Computed values

Ba2PtTiO6 (Fm-3m) by HSE => mean atomic volume 12.7 A^3/atom